Q: What does r²SCAN+rVV10 give for a (001)-oriented TiO<sub>2</sub>/GeO<sub>2</sub> superlattice in the rutile structure (5/1 cation-layer stacking, stress-free) (remark: not checked against measurements)?
A: The total energy minus that of 0.833 rutile TiO<sub>2</sub> and 0.167 rutile GeO<sub>2</sub> combined is 40.9 meV per formula unit.